Calculated properties

thermal ALD of platinum on the (111) surface of Pt from trimethyl(cyclopentadienyl)platinum(IV) and then CH3CH(CH3)OH (doses: 10 Pa for 2 s then 100 Pa for 10 s, with 5 s purges) was studied in a mean-field microkinetic model on RPBE//rev-vdW-DF2 (worse than guessing on published processes) (remark: this model missed its lab check; the precursor already loosens a ligand as it lands; the model has no sink for the precursor's carbon, so any that stays limits growth; no growth of Pt; that may be false, as this functional puts deposition too far uphill), where its net Pt growth per cycle (100 °C) equals 0.00 atoms/nm², its net Pt growth per cycle (200 °C) equals 0.00 atoms/nm², its net Pt growth per cycle (300 °C) equals 0.00 atoms/nm² and its net Pt growth per cycle (400 °C) equals 0.00 atoms/nm².